Hf2PdIn (space group P4/mmm) | rSCAN | volume 19.5 Å³ per atom
WSSe (space group P-3m1) | rev-vdW-DF2 | volume 19.3 Å³ per atom
Fe3AlGe2 (space group Cmmm) | SevenNet-l3i5 (machine-learned potential) | volume 14.6 Å³ per atom
CuGaTe2 (space group R-3m) | r2SCAN meta-GGA | volume 22.6 Å³ per atom
Pt6CuSb (space group Fm-3m) | HSE06 hybrid DFT | volume 15.4 Å³ per atom
Sr2AuAs (space group R-3m) | HSE06 hybrid DFT | volume 33.4 Å³ per atom
SrCuGe3 (space group I4mm) | HISS | volume 19.9 Å³ per atom
SnGeSSe (space group Pmmn), pressurized to 0.5 GPa | PET-MAD-S 1.6 (machine-learned potential) (remark: doubtful: it relaxed to a cell whose proportions differ from the given one's by over 8%) | volume 24.8 Å³ per atom
MgTi5 (space group P-6m2), at 5 GPa | DFT (PBEsol) | volume 16.7 Å³ per atom
Ti3IrAgIn3 (space group P-6) | PET-MAD-S 1.6 (machine-learned potential) | volume 18.4 Å³ per atom
CsK2AsO4 (space group I-42m), at 10 GPa | r2SCAN+D4 | volume 16.6 Å³ per atom
ZrIrZnIn (space group F-43m), +2% strain applied along the [110] axis | PET-OMat-S (machine-learned potential) | volume 17.7 Å³ per atom